{"compound": "fluorinated monoclinic HfO2(-111), with 18.3 F per nm²", "system": "reaction Hf* + F* + Hhfac(g) → Hf(hfac)* + HF(g) at a top Hf atom (originally bonded to 6 F; already out on the surface, 6.3 Å from its lattice site), in a rebuilt form of the surface, 1.31 nm² cell", "method": "r2SCAN+rVV10", "remark": "not checked against measurements; the surface has many rebuilt forms, and lower ones may exist; the surface is metastable, as it has a lower form", "reaction energy for uptake of the ligand [eV]": -0.51}
{"compound": "sixfold-coordinated site on GaF₃(01-12)", "system": "reaction Ga* + F* + Zn(C2H5)2(g) → Ga(C2H5)* + ZnF(C2H5)(g) at a top Ga atom (originally bonded to 6 F), in-plane supercell area: 2.01 nm2", "method": "rev-vdW-DF2//r2SCAN+rVV10", "remark": "not checked against measurements; a state may be metastable", "reaction energy for uptake of the ligand [eV]": -0.67}